First-principles data

bismuth magnesium titanate (Bi2MgTiO6) (P2_1/c); r2SCAN shifted to the HSE06 gap; refractive index along the b axis at 589 nm 2.56; n(589 nm) nearly ⊥ ab 2.58; refractive index n at 3° from [100] (λ = 589 nm) 2.62
NaC2N3 (P2_1/c); r2SCAN shifted to the HSE06 gap; refractive index n at 589 nm for polarisation normal to (100) 1.63; refractive index at 589 nm for light polarized along c 1.86; refractive index along the b axis at 589 nm 2.08; vs observed: refractive index 1.41 (single crystal, at 589 nm, least principal value)
C14H18CdO12S2 (P-1); r2SCAN+rVV10 shifted to the HSE06 gap; refractive index at 589 nm in a direction 19° from the b axis 1.57; refractive index n at 24° from [100] (λ = 589 nm) 1.86; principal index of refraction at λ = 589 nm with vibration direction 19° from c 1.97
PdGaTeO6 (C2/c); r2SCAN shifted to the HSE06 gap; refractive index n at 23° from [100] (λ = 589 nm) 3.27; refractive index along the b axis at 589 nm 3.66; principal index of refraction at λ = 589 nm with vibration direction 21° from c 4.22
NaLi2AuO2 (Pnnm); r2SCAN shifted to the HSE06 gap + spin-orbit coupling; refractive index along the a axis at 589 nm 2.08; refractive index along the b axis at 589 nm 2.14; refractive index at 589 nm for light polarized along c 2.32
RuP3O9 (P2_1/c); r2SCAN shifted to the HSE06 gap; refractive index along the b axis at 589 nm 1.64; refractive index n at 50° from [100] (λ = 589 nm) 1.64; principal index of refraction at λ = 589 nm with vibration direction 33° from c 1.71
RbMnI3 (P-1); r2SCAN+U+rVV10 shifted to the HSE06 gap; refractive index n at 40° from [100] (λ = 589 nm) 1.89; refractive index at 589 nm in a direction 10° from the b axis 1.91; principal index of refraction at λ = 589 nm with vibration direction 45° from c 1.93
NH4GdP4O12 (C2/c); r2SCAN shifted to the HSE06 gap; refractive index n at 5° from [100] (λ = 589 nm) 1.58; refractive index along the b axis at 589 nm 1.58; n(589 nm) nearly ⊥ ab 1.61